First-principles data

monoclinic HfO2 (P21/c), In on Hf's site next to interstitial Cu, in its lowest form at each charge / DD-r2SCAN (remark: the supercell may bias an open shell's anisotropy; not checked against measurements) / gradient of formation energy against tensile biaxial strain, (001) plane, charge +1, p-type limit (EF at VBM): -148 meV/% / formation energy strain slope, uniaxial tension ∥ [100], q = +1, EF − E_VBM = 0: -69 meV/%